reduced-density amorphous InGaZnO4 (ρ = 5.53 g cm⁻³), nearest metal to an H on metal at an O vacancy holding two H (charge 0) by HSE06 ΔSCF on r2SCAN geometries (remark: not checked against measurements; a learned potential made the glass; some sites include a lasting rearrangement of the glass) -> avg. ΔBE(Ga 2p) (6 Ga sites, vs. mean Ga BE of the defect-free film) -0.05 eV, Ga 2p CLS (min. of 6 Ga sites, site BE minus average Ga BE in the defect-free film) -0.40 eV, Ga 2p core-level binding energy shift relative to the Ga average in the defect-free film (maximum over 6 sites where the atom is Ga) 0.48 eV, dispersion (1 s.d.) of gallium 2p core-level shifts among the 6 such sites occupied by gallium 0.29 eV, avg. ΔBE(Zn 2p) (4 Zn sites, vs. mean Zn BE of the defect-free film) 0.13 eV, Zn 2p CLS (min. of 4 Zn sites, site BE minus average Zn BE in the defect-free film) -0.12 eV
transition state of the gas-phase oxidative addition Pt(CH3)2(cod) + H2O → PtH(CH3)2(cod)(OH), singlet path; cod: 1,5-cyclooctadiene by ωB97X-D3(BJ) -> magnitude of the imaginary wavenumber 1132 cm^-1, Hirshfeld group charge Q of the atoms originating from the first reactant 0.19 e
α-quartz silica, N–Al complex (N(O)–Al(Si)), charge +1, spin 1/2, about C1 symmetry, nucleus: Si with 3 O at 1.59 to 1.63 Å and 1 N at 1.82 Å, 1.82 Å from the atom with the most spin by DD-PBE0 on HSE06 geometries (remark: the isotropic part lacks core polarization) -> ²⁹Si a_iso 24.1 MHz, anisotropic ²⁹Si hyperfine constant b (A∥ = a + 2b) -1.12 MHz
the gas-phase dissociative ionization e⁻ + ZrCp(OH) → ZrCp + OH⁺ + 2 e⁻ by B2GP-PLYP-D3(BJ)//ωB97X-D3(BJ) (remark: not checked against measurements; a ground state's spin is unsure) -> minimum energy thermochemically required for the reaction at 0 K 18.75 eV
unsupported 5-cation-layer ZrO2 (101) slab cleaved from the tetragonal P42/nmc phase, indices referred to a 3.6 × 3.6 × 5.2 Å cell, 1 O adsorbed as peroxide per 45 Å² surface cell on each side by r2SCAN on r2SCAN+rVV10 geometries (remark: not checked against measurements) -> surface energy γ (mean of both faces, relative to the crystal and free O2 at 0 K) 1.25 J m-2, formation energy relative to monoclinic P21/c bulk and gas-phase O2 at 0 K 433.1 meV per cation, energy of the uncleaved crystal above the bulk monoclinic phase (space group P21/c) 79.8 meV per cation, E_ads per O bound as peroxide (vs. bare film + O2, negative if favorable) 0.017 eV, magnitude of the vacuum-level offset between the two faces 0.00 eV
SiH2I2* dissociation to SiH2I* and I* on C54-phase TiSi2(131) with mixed Si/Ti termination (indexed with a < b < c) by RPBE//rev-vdW-DF2 (remark: it probably has a faster way to split) -> saddle-point energy with respect to the gaseous reactant -0.91 eV
gas-phase reaction [Al(nPr)3]2 → 2 Al(nPr)3 by ωB97M-V//PBE0-D3(BJ) -> reaction enthalpy for dissociation at 298 K 83.0 kJ/mol, ΔG (298 K, 1 bar) 26 kJ/mol, ΔG (500 K, 1 bar) -14 kJ/mol, ΔG (700 K, 1 bar) -53 kJ/mol
a free-standing (112) film of 6 cation layers cut from anatase (I41/amd) TiO2, with 1 × (O replaced by 2 F) on each face per 29 Å² cell by one-shot HSE06 on r2SCAN+rVV10 orbitals and geometries (remark: not checked against measurements; one-shot gaps come out too wide in this compound; the k-mesh can miss a band edge) -> electron affinity from the bulk CBM, averaged over both surfaces 5.42 eV
e + AlCl2(NH2) → NH2 + AlCl2+ + 2e (dissociative ionization, gas phase) by B2GP-PLYP-D3(BJ)//ωB97X-D3(BJ) (remark: not checked against measurements) -> minimum energy thermochemically required for the reaction at 0 K 12.35 eV
cubic NiSc2 (Fd-3m) by r2SCAN meta-GGA -> cell length a 12.065 Å [measured: a = 12.12 Å (Ti2Ni type)]
gaseous La(OMe)2, name: dimethoxolanthanum by ωB97M-V//ωB97X-D3(BJ) -> lanthanum 6s content of the orbital vacated by vertical electron removal 70 %, lanthanum 5d content of the orbital vacated by vertical electron removal 20 %, contribution from outside the free atoms' occupied shells to the orbital emptied by vertical ionisation 10 %, r_rms (ionized orbital, vertical ionization) 2.4 Å
interstitial C near the interface of SiO2 on 4H-SiC(11-20), 0.9 Å into the amorphous SiO2 from interface 1, bonded to 1 C + 1 O at charge +2, bonded to 1 O at charge -2 by HSE06 hybrid DFT (remark: one site in one model; includes a wider rearrangement of the stack; the defect moves or rebonds away from this site; not converged with the cell's size; its depth differs with its charge; this method missed its lab check) -> effective correlation energy U (negative for negative-U behavior), charge state 0 3.94 eV, effective correlation energy U (negative for negative-U behavior), charge state -1 -1.19 eV
diamond cubic silicon (Fd-3m), In–Al complex (In(Si)–Al(Si)), charge -1, spin 1/2, about C3v symmetry, nucleus: Si with 3 Si at 2.34 to 2.35 Å and 1 Al at 2.39 Å, 2.39 Å from the atom with the most spin, mean of 3 alike by r2SCAN on HSE06 geometries (remark: the isotropic part lacks core polarization) -> ²⁹Si a_iso -11.3 MHz, anisotropic ²⁹Si hyperfine constant b (A∥ = a + 2b) -2.29 MHz
substitutional Zr_Hf defect at the (110) 180° domain wall of Pca2_1 Hf0.5Zr0.5O2, with the tetragonal pattern reversed and the polar layers in register, cations ordered in planes that alternate along c, charge 0, defect at (0.5, 0.5, 0) of the non-polar parent's cell, one defect per 74 Å² of wall, wall moving with oxygen crossing the cation plane by PBEsol on r2SCAN+rVV10 geometries (remark: not checked against measurements; depends on the cell's width) -> energy barrier for the DW to step through the point defect, easy direction of motion 0.242 eV, energy barrier for the domain wall to step through the defect in the harder direction 0.271 eV, overall migration barrier of the domain wall past the defect in the easier direction 0.278 eV, overall energy barrier for the domain wall to pass the defect, harder direction 0.279 eV, domain-wall propagation barrier in the absence of the defect, at equal wall area 0.256 eV
Ge dangling bond (backed by three Ge) with added OH near the interface of Al2O3 on Ge(001), distance from interface 2 0.5 Å, within Ge, underside (001) face adjoining Al2O3 by r2SCAN meta-GGA (remark: one site in one model; shallow levels aren't counted; a lower structure may be missing) -> single stable charge state over the full range of EF in the Ge gap 0.00 e
one adsorbed Cu atom on an Mo(100) substrate by r2SCAN+rVV10 (remark: this method missed its lab check on barriers; probably depends on the cell's size; the slab's magnetism may be an artefact) -> activation energy for adatom exchange with a surface atom 1.257 eV
hydroxylated monoclinic HfO2(-111), with 2.3 terminal OH and 2.3 bridging OH per nm², O atom (in C9H24HfN3O3; bonded to 2 O, and to Hf of the surface) of the adsorbed product of the step O-Hf(NEtMe)3* + O3 → O-Hf(NEtMe)2(NMeCHMe-OOOH)* (earlier: Hf(NEtMe)4 binds at O-H and loses NEtMe as HNEtMe), coverage 0.76 per nm² by HSE06 ΔSCF on r2SCAN+rVV10 geometries (remark: its lab check passed, but had no case like this; the product may have lower forms; less sure, as electrons probably drifted into a level that the hole pulls down) -> O 1s core-level binding energy (CLBE, from the surface's pre-adsorption vacuum level, aligned to one measured peak) 540.68 eV, binding energy offset of the oxygen 1s photoemission peak from the substrate's own peak 5.49 eV
aqueous cleavage of the Ge-H bond of GeH(GeH3)2-H (a cluster model of germanium) by water (helped by ethylenediamine), 1 M etchant, 3 more waters treated explicitly, associative channel by LC-ωPBE-D3(BJ)/SMD//B3LYP-D4 (remark: this method missed its lab check) -> relative Gibbs energy of the pre-reactive complex (25 °C, separated reactants as zero) 19.4 kJ/mol, ΔG‡(TS1) vs. separated reactants (Ge–O formation, 25 °C) 135.9 kJ/mol, Gibbs free energy at 25 °C of adduct intermediate Int1 referenced to the infinitely separated reactants 136.4 kJ/mol, free energy of intermediate 2, with the bond cleaved and a new group on the centre, relative to the isolated reactants at 25 °C 138.0 kJ/mol, relative free energy of the product complex (PC) at 25 °C, with the sum of the isolated reactants set to zero 25.8 kJ/mol
As_2O≡Ga• centre near the interface of Al2O3 on Ga-terminated GaAs(001), 0.8 Å into the GaAs from interface 1, the upper cation-terminated (001) face of GaAs against Al2O3, total charge 0, reaction: Ga• + HF → Ga-F + H by RPBE (remark: one path at one site in one model; the released atom ends up bonded, not free; not checked against measurements) -> apparent activation energy relative to the separated neutral dangling bond and gas-phase HF 0.67 eV, energy of the separated products relative to the separated reactants 0.63 eV
the gas-phase reaction Mn(EtCp)2 + H2O → Mn(EtCp)(OH) + EtCpH by r2SCAN-D4//PBE0-D3(BJ) (remark: not checked against measurements; the functionals disagree widely; a ground state's spin is unsure) -> molar enthalpy of reaction, Δ_rH_m, at 298 K 57.1 kJ/mol
Ni12P5 (I4/m), r2SCAN structure by HSE06 + Boltzmann transport with a constant mean free path (remark: not checked against measurements) -> orbital MR (B ⊥ I, Bλ = 100 T nm, three-axis average) 2.6 %, orbital MR (B ⊥ I, Bλ = 1000 T nm, three-axis average) 64 %, three-axis-averaged longitudinal orbital magnetoresistance at Bλ = 100 T·nm 1.0 %, three-axis-averaged longitudinal orbital magnetoresistance at Bλ = 1000 T·nm 17 %
non-crystalline Ga-Zn oxide of metal composition Ga:Zn = 2:1, Zn atom (bonded to 4 O; 2.81 Å from the defect) at interstitial H (charge +1; as a hydroxyl; nearest metals Ga at 2.4 Å, Ga at 2.5 Å, Zn at 2.8 Å, Zn at 2.9 Å and Zn at 3.3 Å) by HSE06 on r2SCAN geometries (remark: such values missed their lab check; a learned potential made the glass; includes a lasting rearrangement of the glass) -> ⁶⁷Zn NMR quadrupolar coupling parameter C_Q -41.0 MHz
Pca21-phase HfO2 doped with 12.5% Gd and 6.25% Ce (cation-site basis) and containing 3.12% compensating O vacancies (O-site basis), 0 GPa, Hf26Gd4Ce2O62 quasirandom supercell, single configuration by r2SCAN+rVV10 (remark: the polar phase is strongly distorted) -> ⟨Z*⟩ of Gd 4.00 e, ⟨Z*⟩ of Hf 5.21 e, ⟨Z*⟩ of Ce 5.26 e, ⟨Z*⟩ of O -2.61 e
electron-induced dipolar dissociation of gaseous SeI3 into I⁻ and SeI2⁺ by PBE0-D3(BJ)//ωB97X-D3(BJ) (remark: not checked against measurements) -> minimum energy thermochemically required for the reaction at 0 K 5.98 eV